| Compound | Symmetry | System | Theory | Remark | Result |
|---|---|---|---|---|---|
| orthorhombic AlIn$_2$BP$_4$ | No. 38 | $\mathrm{Pb_{Al}}$, 1 out of 4 | DFT-LDA | - | calculated gap between filled and empty levels 0.000 eV |
| orthorhombic SnGe$_2$Si$_2$ | No. 44 | $\mathrm{Vac_{Sn}}^{×}$ (site 2 of 2), 30 atoms per supercell | r²SCAN | - | calculated gap between filled and empty levels 0.000 eV |
| cubic CdMg$_3$S$_4$ | No. 215 | $\mathrm{Tl_{Cd}}$, 1 out of 8 | M06-2X | - | calculated gap between filled and empty levels 3.136 eV; net spin moment of the cell 1 μB; largest spin moment on one atom 0.273 μB |
| monoclinic Cd$_2$SeTe | No. 8 | $\mathrm{In_{Cd}}$ (site 3 of 4), 1 out of 16 | DFT-LDA | - | calculated gap between filled and empty levels 0.000 eV |
| tetragonal ZnSnSb$_2$ (zinc tin antimonide) | No. 122 | $\mathrm{Na_{Zn}}$, 1 out of 8 | GGA-PBEsol | - | calculated gap between filled and empty levels 0.000 eV |
| cubic Si$_8$C$_7$Ge | No. 216 | - | HSE | - | calculated gap between filled and empty levels 0.000 eV |
| triclinic SnCdSe$_2$ | No. 2 | $\mathrm{Sn_{i}}^{×}$, 24 atoms per supercell | GGA-PBEsol | - | calculated gap between filled and empty levels 0.000 eV |
| LaBiTe | P4/nmm | P substituting for Te, 1 in 8 | HSE | - | calculated gap between filled and empty levels 0.000 eV |
| trigonal Bi$_2$Na$_5$Cs | No. 156 | - | GGA-PBEsol | - | calculated gap between filled and empty levels 0.000 eV |
| kyanite (Al$_2$SiO$_5$) | - | $\mathrm{Pt_{Al}}$ (site 4 of 4), 1 out of 8 | optB86b-vdW | - | calculated gap between filled and empty levels 0.432 eV |
| 2H-molybdenum diselenide | - | $\mathrm{Au_{Mo}}$, Au doping level: 25% | r2SCAN+D3(BJ) | - | calculated gap between filled and empty levels 0.000 eV |
| rhombohedral In$_7$P$_2$As$_4$Sb | No. 160 | $\mathrm{Vac_{P}}^{×}$ (site 1 of 2), 42 atoms per supercell | r2SCAN+D4 | - | calculated gap between filled and empty levels 0.000 eV |
| monoclinic Si$_2$CN$_4$ | No. 7 | $\mathrm{Fe_{Si}}$, 1 out of 8 | GGA-PBEsol | - | calculated gap between filled and empty levels 0.108 eV |
| monoclinic CoSr$_2$B$_2$O$_6$ | No. 12 | - | GGA-PBEsol | not the ground state | calculated gap between filled and empty levels 0.039 eV |
| monoclinic Zn$_2$Hg$_3$Te$_5$ | No. 8 | $\mathrm{Vac_{Zn}}^{×}$ (site 1 of 2), 30 atoms per supercell | vdW-DF2 | - | calculated gap between filled and empty levels 0.000 eV |
| rhombohedral Pb$_4$S$_3$Se | No. 166 | $\mathrm{Sn_{Pb}}$ (next to 6 S), 1 out of 16 | GGA-PBEsol | - | calculated gap between filled and empty levels 0.000 eV |
| tetragonal In$_2$SbBi | No. 115 | $\mathrm{Al_{In}}$, 1 out of 16 | r²SCAN | - | calculated gap between filled and empty levels 0.000 eV |
| monoclinic Zn$_3$Hg$_2$Se$_4$Te | No. 8 | - | DFT-LDA | - | calculated gap between filled and empty levels 0.000 eV |
| 2H-tungsten ditelluride | No. 194 | $\mathrm{Se_{W}}$, Se doping level: 5.56% | r2SCAN+rVV10 | - | calculated gap between filled and empty levels 0.000 eV |
| monoclinic Sn$_3$Ge$_5$S$_3$Te$_5$ | No. 6 | $\mathrm{Sb_{Te}}$ (site 2 of 5), Sb doping level: 20% | SCAN | - | calculated gap between filled and empty levels 0.000 eV |
| NaInSb | P1 | - | DFT-LDA | - | calculated gap between filled and empty levels 0.000 eV |
| monoclinic AuBaSbTe$_3$ | No. 11 | $\mathrm{Bi_{Te}}$ (next to 1 Au and 2 Sb), 1 out of 12 | GGA-PBEsol | - | calculated gap between filled and empty levels 0.000 eV |
| Ca3SiO | Imma | Ta substituting for Ca (10-fold site), 1 in 18 | r²SCAN | - | calculated gap between filled and empty levels 0.000 eV |
| MgZnHfO4 | Imma | neutral Mg-on-Hf antisite, 28-atom cell | DD-PBE0 | - | calculated gap between filled and empty levels 0.000 eV; net spin moment of the cell 2 μB; largest spin moment on one atom 0.512 μB |